Simulation summary

Mg2Ga3 (R-3m) by PBEsol → DOS within ~0.2 eV of EF 0.334 states/eV per atom
stannite-type Cu2MnSe4Sn, biaxial ε∥ = +1%, (001) plane by r²SCAN (remark: without LO-TO splitting) → highest phonon wavenumber at q = 0 (without LO–TO splitting) 222 1/cm
NbGa (P21/m) by HSE06 → cell volume per atom 16.4 A^3/atom
Mn4SSeTe2 (R3m) by PBEsol → cell volume per atom 26.0 A^3/atom
Cl4K2RbTl (P2/m) by DD-RSH-CAM → computed band gap Eg 6.91 eV
CaLaP4Ru4 (Cmmm) by r2SCAN+SOC → E_form -1.09 eV atom⁻¹
F4Tl2Zn (I4/mmm), cell parameters taken from K2ZnF4 by PBEsol → computed minimum direct band gap 3.359 eV
CdCu2MgO4 (R3m) by r²SCAN → DOS within ~0.2 eV of EF 0.357 states/eV per atom, DOS spin polarization near EF -78.67 %, maximum atom-resolved spin moment 0.651 μ_B
Ag2Cl6NaSc (R3), under biaxial strain of +1.5% in the (0001) plane, other dimensions fixed by DD-RSH-CAM → computed minimum direct band gap 6.308 eV
BaSrTa2O6 (P4/mmm) by PBEsol → DOS within ~0.2 eV of EF 0.237 states/eV per atom, shear modulus (VRH average) 92.36 GPa, Young's modulus E in the Hill approximation 239.7 GPa, elastic modulus C11 403.5 GPa, elastic modulus C12 93.27 GPa, elastic modulus C13 95.67 GPa
N3Sc2Y (Pmmn) by HSE06 → computed minimum direct band gap 0.926 eV, harmonic mean of the directional hole effective masses 0.351 m0
AlCu2InS4 (I-42m), -4.5% [001] uniaxial strain by AM05 → strain energy Es 6.721 meV atom⁻¹, applied uniaxial stress (σ > 0 for tension) -2.312 GPa